Calculated properties

At the RPBE//rev-vdW-DF2 level, NH2NH on Ru(10-15) with 2.2 TMM nm⁻² preadsorbed (1.35 nm² cell, tmm: trimethylenemethane) (remark: the same calculation in rev-vdW-DF2 missed its lab check on clean surfaces; the layer rearranges into a lower form than its reference; the search may have missed a lower arrangement of the layer) shows a formation energy referenced to gas-phase NH3 and H2 of 1.28 eV and an E_ads − E_ads(clean surface), positive if weaker of 0.34 eV.
According to RPBE ΔSCF on r²SCAN+rVV10 geometries, a surface W atom (bonded to 10 W, and to F of the adsorbate; level with the adsorbate-free surface's top heavy atom; one of 5 alike) beside reacted SF4 (split into S (on W) and 4 × F (on W)) on bare W(110) (coverage 0.88 per nm²) (remark: its lab check passed, but had no case like this; other products may be lower) has a W 4f7/2 core-level binding energy (CLBE, Fermi-level reference, aligned to one measured peak) of 31.35 eV and a tungsten 4f7/2 core-electron binding energy shift (ΔCEBE) from the same level in the substrate of -0.04 eV.
At the HISS + transition-state theory with r²SCAN prefactors level, fluorine interstitial defect in amorphous In-Ga-Zn oxide of metal composition In:Ga:Zn = 3:1:2 (mean over sites) (remark: a learned potential made the glass; not checked against measurements; a lower hop is often missed; one hop doesn't show how mobile it is) shows a log10 Γ for the lowest-barrier hop of F to another site, Γ in s⁻¹, q = -1, 100 °C of -1.5, a log10 Γ for the lowest-barrier hop of F to another site, Γ in s⁻¹, q = -1, 250 °C of 2.6 and a log10 Γ for the lowest-barrier hop of F to another site, Γ in s⁻¹, q = -1, 400 °C of 4.9.
According to G0W0@ωB97X-D3(BJ)//ωB97X-D3(BJ), gaseous Mo(MeCp)(NO) (name: (methylcyclopentadienyl)(nitrosyl)molybdenum) (remark: not checked against measurements; a ground state's spin is unsure) has an IE of occupied level 25, numbered from the top with degenerate levels merged of 21.7 eV, an IE of occupied level 26, numbered from the top with degenerate levels merged of 22.8 eV, an IE of occupied level 27, numbered from the top with degenerate levels merged of 24.1 eV, an IE of occupied level 28, numbered from the top with degenerate levels merged of 27.2 eV and an IE of occupied level 29, numbered from the top with degenerate levels merged of 33.2 eV.
According to HSE06 on r²SCAN geometries, an O atom (bonded to 1 In, 1 Ga and 2 Zn; 3.87 Å from the defect) at an O vacancy (charge +2; the missing O was bonded to 4 In; nearest metals In at 2.3 Å, In at 2.4 Å, In at 2.4 Å, Zn at 2.8 Å and In at 3.3 Å) in amorphous In-Ga-Zn-O (In:Ga:Zn = 1:1:2) (remark: such values missed their lab check; a learned potential made the glass; includes a lasting rearrangement of the glass) has a ¹⁷O C_Q of 3.14 MHz.
According to HSE06-D3(BJ)//r²SCAN+rVV10, the reaction Zr* + 4 F* + 2 SiBr4(g) → Zr vacancy + ZrF2Br2(g) + 2 SiFBr3(g) at a top Zr atom (originally bonded to 6 F; already out on the surface, 6.4 Å from its lattice site) on fluorinated monoclinic ZrO2(-111), with 18.0 F per nm² (in a rebuilt form of the surface, 1.33 nm² cell) (remark: r2SCAN+rVV10 missed its lab check on which materials etch; the surface has many rebuilt forms, and lower ones may exist; the surface is metastable, as it has a lower form) has a ΔE_rxn per atom removed (overall reaction) of 1.89 eV.
According to DFT (r2SCAN), a palladium-for-vanadium substitution (Pd_V) in vanadium nitride (V2N) (P-31m) (remark: not checked against measurements) has a defect formation energy of dissolved Pd, chemical potentials fixed by bulk Pd and bulk V of 3.02 eV.
At the r²SCAN + transition-state theory with a kT/h prefactor level, a pristine Si-O bond near the interface of nitrided SiO2 on the Si(001) substrate (0.9 Å into the amorphous SiO2 from interface 1, total charge 0, reaction: among the atoms of Si-O + H2O, a step that breaks O-H and forms Si-O and O-H) (remark: one path at one site in one model; a more direct path may be much lower; a higher saddle may be missing; not checked against measurements) shows a base-10 logarithm of the reverse rate constant (s⁻¹) including zero-point energy at 125 °C of 6.6 and a base-10 logarithm of the reverse rate constant (s⁻¹) including zero-point energy at 400 °C of 9.4.